Calculated properties

V2Zr (Fd-3m, #227), in the ZrFe2 lattice | DFT (PBEsol) | density of electronic states g(E) within roughly 0.2 eV on either side of the Fermi level: 1.328 states/eV per atom | Voigt–Reuss–Hill shear modulus: 38.71 GPa | E_VRH: 110.4 GPa | C11: 312.5 GPa | C12: 217.7 GPa | C44: 33.80 GPa
HfNiSi2 (Pmn21), +1% biaxial strain in the (001) plane | DFT (PBE) | density of electronic states g(E) within roughly 0.2 eV on either side of the Fermi level: 0.293 states/eV per atom
molybdenum | r2SCAN meta-GGA | density of electronic states g(E) within roughly 0.2 eV on either side of the Fermi level: 0.574 states/eV per atom | average Fermi velocity: 8.134 10⁵ m/s
HfNbS4 (P2/m, #10), pressurized to 1 GPa | PBE+D3(BJ) | density of electronic states g(E) within roughly 0.2 eV on either side of the Fermi level: 0.369 states/eV per atom
Cd3Ni3Te4 (Pm, #6), (010)-plane biaxial strain: -0.8% | DFT (PBE) | density of electronic states g(E) within roughly 0.2 eV on either side of the Fermi level: 0.493 states/eV per atom
Sn3SSe5 (P3m1, #156), in the Pt3SSe5 lattice | optB88-vdW | density of electronic states g(E) within roughly 0.2 eV on either side of the Fermi level: 0.178 states/eV per atom
Mo6TaTi (P4/mmm, #123) | DFT-LDA | density of electronic states g(E) within roughly 0.2 eV on either side of the Fermi level: 0.584 states/eV per atom
Mo2Ru3 (P-3m1) | DFT (PBEsol) | density of electronic states g(E) within roughly 0.2 eV on either side of the Fermi level: 0.987 states/eV per atom
Cu2NBr (C2, #5) | PBE+D3 (remark: doubtful) | density of electronic states g(E) within roughly 0.2 eV on either side of the Fermi level: 0.242 states/eV per atom
Ta2PtS4Se2, sheet | r2SCAN meta-GGA | density of electronic states g(E) within roughly 0.2 eV on either side of the Fermi level: 0.147 states/eV per atom
Bi6YNa (P4/mmm, #123), (001)-plane biaxial strain: -1% | DFT (PBEsol) | density of electronic states g(E) within roughly 0.2 eV on either side of the Fermi level: 0.480 states/eV per atom | direction-averaged in-plane stress σip (positive for tension): -0.410 GPa
fluorite-type Ga2Pt (Fm-3m, #225) | WC | density of electronic states g(E) within roughly 0.2 eV on either side of the Fermi level: 0.432 states/eV per atom | average Fermi velocity: 9.601 10⁵ m/s